First-principles data

BeFe2Ti3 (space group P4/mmm); DFT (r2SCAN); bulk modulus B: 177 GPa
AlTi8C4 (space group I4/m); DFT (r2SCAN); bulk modulus B: 154 GPa
Cu2Pd3Ba (space group P6/mmm); DFT (r2SCAN); bulk modulus B: 105 GPa
ZnK2GeTe4 (space group I-42m); r²SCAN+rVV10; bulk modulus B: 23 GPa